Calculated properties

- L12 Ga3Lu: DFT (r2SCAN) bare conduction-electron plasma energy E_p 7.45 eV, first (lowest) plasmon energy 14.63 eV, LSPR quality factor −ε′/ε″ (λ = 633 nm) 0.36, absorptance averaged over the solar spectrum in the opaque limit 28 %, light transmittance τ_v of a 10 nm layer 11 %, average interband ε₂ between 800 and 2500 nm 33
- Tc3NiP4 (Pm): DFT (r2SCAN) bare conduction-electron plasma energy E_p 2.33 eV, smallest eigenvalue of the unscreened plasma frequency tensor 1.54 eV, first (lowest) plasmon energy 23.18 eV, absorptance averaged over the solar spectrum in the opaque limit 50 %, light transmittance τ_v of a 10 nm layer 23 %, width of the hyperbolic frequency range 0.00 eV